Computed values

| Crystal | Space group | Case | Functional | Remark | ⁹¹Zr quadrupole coupling constant CQ [MHz] |
|---|---|---|---|---|---|
| monoclinic ZrO2 | P21/c | Ir on Zr's site, charge -2, spin 1/2, about C1 symmetry, nucleus: Zr with 7 O at 2.05 to 2.22 Å, 3.58 Å from the atom with the most spin | PBEsol on HSE06 geometries | not checked against measurements; this charge is never the stable one | -20.0 |
| ordered Hf0.5Zr0.5O2 | Pc | v(O)–W(Hf) pair, polar orthorhombic phase, Hf and Zr in alternate (001) planes, charge -1, spin 1/2, on the O site with 1 Hf and 2 Zr at a mean 2.11 Å, about C1 symmetry, nucleus: Zr with 6 O at 2.02 to 2.27 Å, 3.1 Å from the atom with the most spin | PBEsol on HSE06 geometries | not checked against measurements; this charge is never the stable one; the ground state is unsure; the sign means little, as η is near 1 | -23.9 |